{"compound": "ZrNbTiN3", "space_group": "P6_322, #182", "method": "DFT-r2SCAN", "basal-plane resistivity due to electron-phonon scattering at 300 K [μΩ·cm]": 63.06, "phonon-limited resistivity along the c axis at 300 K [μΩ·cm]": 42.34, "electron-phonon coupling constant λ": 0.756, "electron mean free path at 300 K [nm]": 2.301}
{"compound": "V2MoTi", "space_group": "Immm, #71", "method": "HSE03", "mean atomic volume [Å³/atom]": 14}
{"compound": "ordered MgS0.2Te0.8", "space_group": "I-4m2, #119", "method": "PET-OMAD-S (machine-learned potential)", "G_Hill [GPa]": 12.25, "Hill-averaged Young's modulus [GPa]": 33.18, "elastic constant C11 [GPa]": 58.96, "elastic constant C12 [GPa]": 24.83, "elastic constant C13 [GPa]": 32.74, "elastic constant C33 [GPa]": 43.61}
{"compound": "Zn3SSe2", "space_group": "P3m1, #156", "method": "Stillinger-Weber (force field)", "mean atomic volume [Å³/atom]": 22}
{"compound": "BiGaO3", "space_group": "Cm", "system": "-1% biaxial strain in the (001) plane", "method": "AM05", "strain energy [meV per atom]": 1.958, "direction-averaged in-plane stress σip (positive for tension) [GPa]": -2.384}
{"compound": "fcc iridium", "space_group": "Fm-3m, #225", "method": "DFT-HSE06", "density of states within about 0.2 eV of the Fermi energy [states/eV per atom]": 0.721, "mean Fermi speed [10⁵ m/s]": 9.561}
{"compound": "Al3P2As", "space_group": "Imm2, #44", "system": "+1.6% equibiaxial strain in (001), other strain components zero", "method": "DFT (LDA)", "strain energy [meV per atom]": 5.915, "direction-averaged in-plane stress σip (positive for tension) [GPa]": 2.843}
{"compound": "Mo2RhCu", "space_group": "Pmmm, #47", "method": "DFT-PBEsol", "formation energy from the elements [eV atom⁻¹]": 0.0}
{"compound": "HfTi2Zn", "space_group": "P4/mmm, #123", "method": "PET-MAD-S 1.6 (machine-learned potential)", "remark": "doubtful: it relaxed to a cell whose proportions differ from the given one's by over 8%", "G_Hill [GPa]": 39.34, "Hill-averaged Young's modulus [GPa]": 104.2, "polycrystalline Poisson's ratio ν (Hill average)": 0.324, "longitudinal wave speed cL in a polycrystal [km s⁻¹]": 4.363, "polycrystalline shear wave velocity [km s⁻¹]": 2.227, "elastic Debye temperature θD [K]": 284.7}
{"compound": "LiLa2C3O9F", "space_group": "P-6m2, #187", "method": "DFT (LDA)", "calculated min. direct gap [eV]": 3.717}
{"compound": "In4BiP3", "space_group": "P-43m, #215", "method": "DFT (LDA)", "mean atomic volume [Å³/atom]": 27}
{"compound": "Lu2N", "space_group": "R-3m", "system": "on the lattice of Y2N", "method": "HISS", "calculated energy band gap [eV]": 0.0}
{"compound": "NbPtCuAl", "space_group": "F-43m", "method": "MS2", "density of states within about 0.2 eV of the Fermi energy [states/eV per atom]": 0.558, "mean Fermi speed [10⁵ m/s]": 4.148}
{"compound": "Cd6S5Se", "space_group": "P-3m1", "method": "DFT-PBEsol", "mean atomic volume [Å³/atom]": 20}
{"compound": "bismuth selenochloride", "space_group": "P6_3mc, #186", "method": "vdW-DF-cx", "mean atomic volume [Å³/atom]": 29}
{"compound": "SrTi2Pt2", "space_group": "I4/mmm, #139", "system": "at the lattice parameters of SrZr2Pt2", "method": "DFT (LDA)", "density of states within about 0.2 eV of the Fermi energy [states/eV per atom]": 0.746}